First-principles data

[r2SCAN meta-GGA] boron at a Σ5 (001) twist grain boundary in face-centered cubic iridium, interstitial solute, 2.71×10¹⁴ atoms/cm²: shortest B–Ir interatomic distance = 2.10 Å, q_Bader(B solute) = 0.35 e, change in grain boundary normal expansion with respect to the clean boundary = 0.12 Å